DFT results

Within transition-state theory on optB88-vdW//r2SCAN+rVV10, HfCl4 adsorbed on a full inhibitor layer of butanethiol (bound by BuSH + OH* → C4H9S* + H2O; 2.7 per nm²), less one molecule per cell, on amorphous TiO<sub>2</sub> with 4.1 OH/nm² (10 Pa gas pressure, 1.46 nm² cell) (remark: not checked against measurements; one patch of a glass that a learned potential made; with estimated vibrations) is found to have a log10 of the fractional coverage of physisorbed or chemisorbed intact molecules in equilibrium with the gas at 250 °C, not counting reactions of 0.0. Within transition-state theory on optB88-vdW//r2SCAN+rVV10, MoO2Cl2 adsorbed on a full inhibitor layer of butanethiol (bound by BuSH + OH* → C4H9S* + H2O; 3.0 per nm²), less one molecule per cell, on m-ZrO<sub>2</sub>(-111) hydroxylated with 4.5 bridging OH nm⁻² (10 Pa gas pressure, 1.33 nm² cell) (remark: not checked against measurements; with estimated vibrations) is found to have a log10 of the fractional coverage of physisorbed or chemisorbed intact molecules in equilibrium with the gas at 400 °C, not counting reactions of 0.0. TaCl5 adsorbed on a full inhibitor layer of (dimethylamino)trimethylsilane (bound by SiMe3(NMe2) + H* → SiC3H9* + C2H7N; 2.8 per nm²) on amorphous SiO<sub>2</sub> with 4.1 OH/nm² (10 Pa gas pressure, 1.45 nm² cell) was studied in transition-state theory on ωB97M-V//r2SCAN+rVV10 (remark: not checked against measurements; one patch of a glass that a learned potential made; the slab has a lower form; with estimated vibrations), where its log10 of the fractional coverage of physisorbed or chemisorbed intact molecules in equilibrium with the gas at 400 °C, not counting reactions equals -9.1. SiH2I2 adsorbed on H-passivated Si(100)-2×1 with each dimer atom bonded to one H (10 Pa gas pressure, 1.18 nm² cell) was studied in transition-state theory on ωB97M-V//r2SCAN+rVV10 (remark: not checked against measurements), where its log10 of the fractional coverage of physisorbed or chemisorbed intact molecules in equilibrium with the gas at 250 °C, not counting reactions equals -9.0. Within transition-state theory on rev-vdW-DF2//r2SCAN+rVV10, BCl3 adsorbed on Si0.5Ge0.5(100)-(2×1), with one Cl on each dimer atom (1.22 nm² cell, gas at 10 Pa) (remark: not checked against measurements; one random arrangement of the alloy) is found to have a log10 of the fractional coverage of physisorbed or chemisorbed intact molecules in equilibrium with the gas at 250 °C, not counting reactions of -9.8. Within transition-state theory on rev-vdW-DF2//r2SCAN+rVV10, tricarbonyl(trimethylenemethane)ruthenium adsorbed on clean (001) surface of C54-TiSi<sub>2</sub> (10 Pa gas pressure, 1.57 nm² cell) (remark: not checked against measurements; the slab has a lower form) is found to have a log10 of the fractional coverage of physisorbed or chemisorbed intact molecules in equilibrium with the gas at 250 °C, not counting reactions of 0.0. Within transition-state theory on HSE06-D3(BJ)//r2SCAN+rVV10, (ethylcyclopentadienyl)(pyrrolyl)ruthenium adsorbed on a full inhibitor layer of acetic acid (bound by AcOH + NH2* → C2H3O2* + NH3; 4.3 per nm²) on a-Si<sub>3</sub>N<sub>4</sub> with 4.3 NH<sub>2</sub>/nm² and 4.3 NH/nm² (10 Pa gas pressure, 1.16 nm² cell) (remark: not checked against measurements; one patch of a glass that a learned potential made; the slab has a lower form; with estimated vibrations) is found to have a log10 of the fractional coverage of physisorbed or chemisorbed intact molecules in equilibrium with the gas at 250 °C, not counting reactions of -6.2. SiH2I2 adsorbed on a full inhibitor layer of aniline (bound by aniline → C6H6N* + ½ H2; 4.5 per nm²), less one molecule per cell, on bare TiN(100) (1.78 nm² cell, gas at 10 Pa) was studied in transition-state theory on rev-vdW-DF2//r2SCAN+rVV10 (remark: not checked against measurements; with estimated vibrations), where its log10 of the fractional coverage of physisorbed or chemisorbed intact molecules in equilibrium with the gas at 400 °C, not counting reactions equals -8.3. AsH3 adsorbed on amorphous HfO<sub>2</sub> with 6.7 OH/nm² (10 Pa gas pressure, 1.19 nm² cell) was studied in transition-state theory on optB88-vdW//r2SCAN+rVV10 (remark: not checked against measurements; one patch of a glass that a learned potential made), where its log10 of the fractional coverage of physisorbed or chemisorbed intact molecules in equilibrium with the gas at 250 °C, not counting reactions equals -6.2. Butylphosphonic acid adsorbed on amorphous WO<sub>3</sub>, OH coverage 4.1 nm⁻² (native WOx model) (10 Pa gas pressure, 1.46 nm² cell) was studied in transition-state theory on ωB97M-V//r2SCAN+rVV10 (remark: not checked against measurements; one patch of a glass that a learned potential made), where its log10 of the fractional coverage of physisorbed or chemisorbed intact molecules in equilibrium with the gas at 250 °C, not counting reactions equals -0.7. (cyclopentadienyl)trimethoxohafnium adsorbed on a full inhibitor layer of aniline (bound by aniline → C6H6N* + ½ H2; 2.0 per nm²) on bare W(110) (1.48 nm² cell, gas at 10 Pa) was studied in transition-state theory on rev-vdW-DF2//r2SCAN+rVV10 (remark: not checked against measurements; with estimated vibrations), where its log10 of the fractional coverage of physisorbed or chemisorbed intact molecules in equilibrium with the gas at 250 °C, not counting reactions equals -6.5. Within transition-state theory on rev-vdW-DF2//r2SCAN+rVV10, MoCl5 adsorbed on a full inhibitor layer of trichloro(propyl)silane (bound by Si(nPr)Cl3 + H* → SiC3H7Cl2* + HCl; 2.7 per nm²) on amorphous Al<sub>2</sub>O<sub>3</sub> with 7.2 OH/nm² (10 Pa gas pressure, 1.11 nm² cell) (remark: not checked against measurements; one patch of a glass that a learned potential made; the slab has a lower form; with estimated vibrations) is found to have a log10 of the fractional coverage of physisorbed or chemisorbed intact molecules in equilibrium with the gas at 400 °C, not counting reactions of -8.2. Within transition-state theory on r2SCAN+rVV10, isopropoxodimethylaluminium adsorbed on a full inhibitor layer of (dimethylamino)trimethylsilane (bound by SiMe3(NMe2) → SiC5H14N* + ½ H2; 1.9 per nm²), less one molecule per cell, on bare Ru(0001) (1.57 nm² cell, gas at 10 Pa) (remark: not checked against measurements; with estimated vibrations) is found to have a log10 of the fractional coverage of physisorbed or chemisorbed intact molecules in equilibrium with the gas at 250 °C, not counting reactions of 0.0. Tricarbonyl(trimethylenemethane)ruthenium adsorbed on a full inhibitor layer of pivalic acid (bound by tBuCOOH → C5H9O2* + ½ H2; 3.4 per nm²) on bare Cu(111) slab (10 Pa gas pressure, 1.48 nm² cell) was studied in transition-state theory on rev-vdW-DF2//r2SCAN+rVV10 (remark: not checked against measurements; with estimated vibrations), where its log10 of the fractional coverage of physisorbed or chemisorbed intact molecules in equilibrium with the gas at 250 °C, not counting reactions equals -10.6. Within transition-state theory on r2SCAN+rVV10, bis(ethylcyclopentadienyl)ruthenium adsorbed on a full inhibitor layer of acetic acid (bound by AcOH → C2H3O* + O* + ½ H2; 3.9 per nm²), less one molecule per cell, on bare Mo(110) slab (10 Pa gas pressure, 1.54 nm² cell) (remark: not checked against measurements; with estimated vibrations) is found to have a log10 of the fractional coverage of physisorbed or chemisorbed intact molecules in equilibrium with the gas at 250 °C, not counting reactions of -3.6. MoO2Cl2 adsorbed on a full inhibitor layer of butanethiol (bound by BuSH → C4H9S* + ½ H2; 5.4 per nm²), less one molecule per cell, on bare Pt(111) (1.67 nm² cell, gas at 10 Pa) was studied in transition-state theory on r2SCAN+rVV10 (remark: not checked against measurements; it binds more strongly between the inhibitors; rates may be too high at low temperature; the adsorbed precursor is ionized, so this holds only at about one per cell; with estimated vibrations), where its log10 of the fractional coverage of physisorbed or chemisorbed intact molecules in equilibrium with the gas at 400 °C, not counting reactions equals -5.3.